Computed values

Crystal	Space group	System	observed	Theory	Result
rhombohedral Sr2BiSbO6	R-3, rhombohedral	-	-	HSE06	formation energy -2.03 eV per atom
triclinic NaBa4Nb3S12	P1, triclinic	-	-	r²SCAN+rVV10	net magnetization 0.00 μB/atom
hexagonal TaW3C4	P-6m2, hexagonal	-	-	r2SCAN	crystallographic density Dx 15.19 g cm⁻³; ΔE vs. competing phases 118 meV/atom; cohesive energy 7.98 eV per atom; DOS(EF) 0.33 per eV per atom
cubic RhAsS	P213, cubic	-	RhAsS (pyrite type, Pa-3): density 7.22 g/cm³ (298 K, X-ray density)	r2SCAN	crystallographic density Dx 7.12 g cm⁻³; ΔE vs. competing phases 7 meV/atom; cohesive energy 4.49 eV per atom
cubic Be3WN4	P-43m, cubic	temperature: 300	-	Boltzmann equation in PET-MAD, on a structure that the potential relaxed and DFT didn't	Tr(κL)/3 at 300 K (BTE, ML interatomic potential) 57.96 W/m-K; largest eigenvalue of the κl tensor at 300 K (MLIP + BTE) 57.96 W/m-K; min. principal κL (300 K, BTE, MLIP) 57.96 W/m-K; ratio of largest to smallest principal lattice thermal conductivity at 300 K from the phonon Boltzmann equation with a machine-learnt potential 1.00; κL,avg (300 K, isotopically pure, BTE, MLIP) 59.98 W/m-K; mean frequency-normalised phonon linewidth at 300 K from MLIP-based Boltzmann transport 0.4 %
hexagonal LiN2	P63/mmc, hexagonal	-	-	r²SCAN with the coupling to phonons	electronic heat capacity coefficient γel (r2SCAN functional) 2.75 mJ/(mol K²)
TlBr2F	C2/m	-	-	r²SCAN+rVV10	crystallographic density Dx 5.43 g cm⁻³; ΔE vs. competing phases 43 meV/atom; cohesive energy 2.58 eV per atom
orthorhombic CaGa2Br5Cl	P212121, orthorhombic	-	-	r2SCAN	formation energy -1.41 eV per atom